Calculated properties

Compound & System & Method & Remark & E$_{th}$ (thermochemical, 0 K) [eV] \\
\hline
formation of the CF$_{2}$OCFCF$_{2}$⁺/F⁻ ion pair in electron collisions with free CF$_{3}$OCF=CF$_{2}$ molecules & parent molecule: perfluoro(methyl vinyl ether) & B2GP-PLYP-D3(BJ)//ωB97X-D3(BJ) & not checked against measurements & 9.99 \\
gas-phase dissociative ionization e⁻ + MoO(OMe) → Mo(OMe)⁺ + O + 2 e⁻ & - & B2GP-PLYP-D3(BJ)//ωB97X-D3(BJ) & not checked against measurements & 13.99 \\
the gas-phase dissociative ionization e⁻ + SiHFI → SiFI⁺ + H + 2 e⁻ & - & CCSD(T)//ωB97X-D3(BJ) & not checked against measurements & 11.37 \\
gas-phase ion-pair dissociation e⁻ + ReOF → ReF⁺ + O⁻ + e⁻ & - & B2GP-PLYP-D3(BJ)//ωB97X-D3(BJ) & not checked against measurements & 13.73 \\